Computed values

With SOGGA, we obtain for HfZrPd4In2 intermetallic (#187) (remark: doubtful: it includes the strain energy of another functional's geometry) a ΔE_f of -0.65 eV/atom. Calculations on a C atom occupying a N lattice site (C_N) in Zr4BN2 (#63) (1 out of 12) with LDA (remark: doubtful: it includes the strain energy of another functional's geometry) yield a ΔE_sub of 2.74 eV.